| Formula | Space group | Case | Theory | Remark | γ$_{surf}$ [J/m^2] | experiment |
|---|---|---|---|---|---|---|
| (103)-oriented ZrVMo surface | #74 | - | r2SCAN meta-GGA | - | 2.40 | - |
| Zr2NiP | P21/m | (10-1) surface, no spin | r2SCAN meta-GGA | - | 1.70 | - |
| (111)-oriented wolframite-type magnesium molybdate surface | #13 | - | r2SCAN meta-GGA | - | 0.76 | - |
| Sc2Rh3Au3 | Pmmm | (112) surface | r2SCAN meta-GGA | - | 1.66 | - |
| (001)-oriented GdFeAl$_4$ surface | #11 | - | r2SCAN meta-GGA | - | 1.42 | - |
| (111)-oriented quaternary Heusler MnCoNiSn surface | - | - | r2SCAN meta-GGA | - | 1.93 | - |
| (11$\bar{2}$0)-oriented InAsTe$_3$ surface | #160 | - | r2SCAN+rVV10 | - | 0.40 | - |
| tetragonal InTe | I4/mcm | (310) surface | r2SCAN meta-GGA | - | 0.20 | - |
| (100)-oriented AlTeI surface | #14 | - | r2SCAN meta-GGA | - | 0.03 | - |
| (100)-oriented CaSnF$_6$ surface | #225 | - | r2SCAN meta-GGA | - | 0.36 | - |
| (210)-oriented TaNiB$_2$ surface | #62 | no spin | r2SCAN meta-GGA | - | 2.83 | - |
| (110)-oriented chalcopyrite cadmium tin arsenide surface | - | - | r2SCAN meta-GGA | - | 0.56 | - |
| RbK2Au3P2 | R-3m | (0001) slab | r2SCAN+rVV10 | may be polar | 0.57 | - |
| MoPd8 | I4/mmm | (110) surface | r2SCAN meta-GGA | - | 1.60 | - |
| (210)-oriented B1 potassium iodide surface | - | - | r2SCAN meta-GGA | - | 0.17 | KI (Fm-3m): surface energy = 0.139 J/m² ((001) face, extrapolated to 0 K, cleavage or contact angle) |
| (20$\bar{2}$1)-oriented C14 TiZn$_2$ surface | #194 | - | DFT (PBEsol) | - | 1.78 | - |
| (10$\bar{1}$2)-oriented ThNi$_2$Al surface | #194 | no spin | r2SCAN meta-GGA | - | 1.55 | - |
| (11$\bar{2}$1)-oriented Fe$_6$Si$_2$B surface | #189 | - | r2SCAN meta-GGA | - | 2.21 | - |
| (010)-oriented Na$_3$InZrSiO$_4$(PO$_4$)$_2$ surface | #9 | - | r2SCAN meta-GGA | - | 1.18 | - |
| (010)-oriented monoclinic zinc diarsenide surface | - | - | r2SCAN+rVV10 | - | 0.75 | - |
| (130)-oriented Ti$_3$NiO surface | #63 | no spin | DFT (PBEsol) | - | 1.92 | - |
| (321)-oriented CrGa$_4$ surface | #229 | no spin | r2SCAN meta-GGA | - | 1.61 | - |
| (210)-oriented antiperovskite Mn$_3$RhN surface | - | - | r2SCAN meta-GGA | - | 1.87 | - |
| (011)-oriented Y$_3$Ag surface | #62 | - | r2SCAN meta-GGA | - | 1.14 | - |
| (101)-oriented Rb$_2$Au$_5$In$_3$ surface | #72 | - | r2SCAN meta-GGA | - | 0.41 | - |
| (102)-oriented Gd$_2$NiO$_4$ surface | #139 | - | r2SCAN+U | perhaps lowered by a distortion | 0.99 | - |
| (103)-oriented Sc$_3$Ag$_4$Al$_4$ surface | #71 | - | r2SCAN meta-GGA | - | 1.31 | - |
| (321)-oriented Cu$_3$Ni$_4$ScO$_{12}$ surface | #204 | - | r2SCAN meta-GGA | perhaps lowered by a distortion | 1.39 | - |
| (111)-oriented B19 AuCd surface | - | - | r2SCAN meta-GGA | - | 0.77 | - |
| (01$\bar{1}$5)-oriented Mg$_2$RhCu$_3$ surface | #166 | - | r2SCAN meta-GGA | - | 1.48 | - |
| (110)-oriented AgMg$_2$GaS$_4$ surface | #121 | - | r2SCAN meta-GGA | - | 0.59 | - |
| (010)-oriented cobalt chromate surface | #63 | - | r2SCAN meta-GGA | - | 0.58 | - |